Computed values

Compound & Symmetry & Case & Functional & Remark & Bulk modulus [GPa] & lab value \\
\hline
CoPdNi2Ge4 & Pm & - & MACE-MPA-0 (machine-learned potential) & - & 126 & - \\
In1 Pt1 & Pm-3m & same cell size and shape as InRh & PET-OMat-S (machine-learned potential) & - & 194 & - \\
diamond (carbon) & - & - & r2SCAN meta-GGA & - & 450 & bulk modulus = 420 GPa (diamond, single crystal) \\
Hf1 N2 Nb1 & P-6m2 & - & PET-OMat-S (machine-learned potential) & - & 288 & - \\
N2 Ta1 V1 & P-6m2 & - & PET-OMAD-S (machine-learned potential) & - & 311 & - \\
Co2 Fe2 Ni1 & I4mm & - & MACE-MPA-0 (machine-learned potential) & - & 186 & - \\
Hf2TiO6 & Immm & - & SevenNet-0 (machine-learned potential) & - & 233 & - \\
Mg4 Sb1 Zn1 & R-3m & - & PET-OMAD-S (machine-learned potential) & - & 40 & - \\
cubic barium titanium oxide & - & - & DFT (PBEsol) & - & 179 & bulk modulus = 200 GPa (cubic perovskite) \\
cubic BZO & - & - & DFT (PBE) & - & 149 & - \\
Mo6TlTe8 & R-3 & - & PET-OMat-S (machine-learned potential) & - & 39 & - \\
Cd6 S1 Se2 Te3 & P3m1 & - & PET-OMat-S (machine-learned potential) & - & 40 & - \\
Cr1 N2 Zr1 & P-6m2 & - & PET-OMat-S (machine-learned potential) & not the ground state & 142 & - \\
In2 N5 Sc2 Y1 & Immm & - & SevenNet-0 (machine-learned potential) & - & 175 & - \\
Al2 Sc1 & Fd-3m & same cell size and shape as ErAl$_{2}$ & DFT (PBEsol) & - & 59 & - \\
Cd1 Mg3 Te6 Zn2 & P3m1 & - & DFT (PBEsol) & - & 41 & - \\